Computed values

compound & space group & theory & remark & formation energy [eV per atom] \\
\hline
AlFeSn & I4mm, tetragonal & r²SCAN & - & 0.18 \\
La4Sn3 & R-3, rhombohedral & r²SCAN & - & -0.89 \\
BiO6PtTl & P312, trigonal & GGA-PBEsol & - & -0.78 \\
AuBSe2 & I-42d, tetragonal & r²SCAN & - & 0.04 \\
SSeTe2Zn4 & C2/m, monoclinic & r²SCAN & - & -0.37 \\
Co5NiTi6 & Immm, orthorhombic & r2SCAN+rVV10 & doubtful: it includes the strain energy of another functional's geometry & -0.41 \\
Co2Fe2Ni3Pt & I4mm, tetragonal & PET-OMat-S (machine-learned potential) & - & -0.07 \\
C2CrN2V3 & P-6m2, hexagonal & GGA-PBEsol & - & -0.62 \\
NSnZr3 & Cmcm, orthorhombic & HSE & - & -1.13 \\
CuMg3RhY3Zn & P-62m, hexagonal & LDA & doubtful: it includes the strain energy of another functional's geometry & -0.37 \\
K2AgAuTe2 & P-6m2 & WC & - & -0.60 \\
Sr2Cu2Cr2TeS5 & Pm & PET-OMat-S (machine-learned potential) & - & -0.94 \\
Co3Ge3PdSi & Cm, monoclinic & GGA-PBEsol & - & -0.31 \\
MoPt3Se5Te3 & P3m1, trigonal & SCAN+rVV10 & doubtful: it includes the strain energy of another functional's geometry & -0.36 \\
C8H6IN & P-1, triclinic & PET-OMAD-S+D3(BJ) (machine-learned potential) & - & 0.05 \\
Ba4O10Ti3 & I4/mmm, tetragonal & GGA-PBEsol & - & -3.21 \\